We ran r2SCAN+SOC on an In-on-Sn substitution (In_Sn) in Ti₄C₂GeSn in P6̄m2 (sublattice concentration 1/4) and found that its ΔE_sub is -0.12 eV.
When a Ni-on-Co substitution (Ni_Co) (site 2 of 2) in Hf₃Zr₃Co₄Si₆ in Amm2 (sublattice concentration 1/12) is calculated with DFT-HSE06, the ΔE_sub is -0.77 eV.
We ran DFT-r2SCAN on a Bi-on-S substitution (Bi_S) in Pb₇S₂Se₅ in C2/m (sublattice concentration 1/6) and found that its ΔE_sub is 2.49 eV.
We ran DFT-r2SCAN on Cu substituting for Mg in Mg3Pd2AuGa3 in P-62m (1 in 9) (remark: doubtful) and found that its ΔE_sub is 1.10 eV.
We ran DFT-r2SCAN on Ra substituting for Rb (site 1 of 2) in Rb2GeF6 in P63mc (1 in 8) (remark: doubtful: the cell isn't fully relaxed) and found that its ΔE_sub is -0.28 eV.
When an In-on-Sb substitution (In_Sb) in SbTe₅ in P2/m (sublattice concentration 1/4) is calculated with DFT-HSE06, the ΔE_sub is -0.66 eV.
We ran SevenNet-0 (machine-learned potential) on a Fe-on-Ni substitution (Fe_Ni) in PtPd₄Ni₄ in I4/mmm (sublattice concentration 1/12) and found that its ΔE_sub is -0.24 eV.
When a S-on-I substitution (S_I) (site 2 of 2) in Na₅BrI₄ in I4/mmm (sublattice concentration 1/12) is calculated with r2SCAN+D4 (remark: doubtful: it includes the strain energy of another functional's geometry), the ΔE_sub is 2.53 eV.
When a Co-on-Pd substitution (Co_Pd) in NbPdSi in Pnma (sublattice concentration 1/8) is calculated with DFT-r2SCAN, the ΔE_sub is 0.29 eV.
We ran r2SCAN+SOC on an Au-on-Cu substitution (Au_Cu) in Ir₄Cu in I4/m (sublattice concentration 1/8) (remark: doubtful: it includes the strain energy of another functional's geometry) and found that its ΔE_sub is 1.05 eV.
When an Al-on-Pt substitution (Al_Pt) in CaYPt₂ in Fm3̄m (sublattice concentration 1/16) is calculated with r2SCAN+SOC (remark: doubtful), the ΔE_sub is 1.89 eV.
We ran DFT-r2SCAN on a Fe-on-Cr substitution (Fe_Cr) in Ta₃CrC₄ in P4/mmm (sublattice concentration 1/4) (remark: doubtful: it includes the strain energy of another functional's geometry) and found that its ΔE_sub is 1.38 eV.
When Sn substituting for Al in InGaAl2N4 in I-42m (1 in 8) is calculated with DFT (LDA) (remark: doubtful: it includes the strain energy of another functional's geometry), the ΔE_sub is 4.60 eV.
When a Hg-on-Al substitution (Hg_Al) in In₂GaAl₂As₅ in I4̄m2 (sublattice concentration 1/6) is calculated with DFT-r2SCAN, the ΔE_sub is 2.14 eV.
We ran DFT-HSE06 on a Sb-on-Sn substitution (Sb_Sn) (next to 2 Ge and 2 Sn) in Sn₃SiGe₄ in Pmm2 (sublattice concentration 1/12) and found that its ΔE_sub is 0.55 eV.
When an Au-on-Pd substitution (Au_Pd) (next to 8 Pd and 4 Ti) in ScTiPd₆ in P4/mmm (sublattice concentration 1/24) is calculated with DFT-r2SCAN (remark: doubtful), the ΔE_sub is -0.07 eV.